Simulation summary

When monoclinic Pb2Cd2Sn4TeS7 (space group Cm) is calculated with DFT (LDA) (remark: doubtful: it includes the strain energy of another functional's geometry), the energy of mixing from PbCdSn2Te4 and PbCdSn2S4 in the Imma structure is 17.28 meV/atom. When monoclinic Pb2Cd2Sn4Te3S5 (space group Cm) is calculated with DFT (PBEsol), the energy of mixing from PbCdSn2Te4 and PbCdSn2S4 in the Imma structure is 16.97 meV/atom.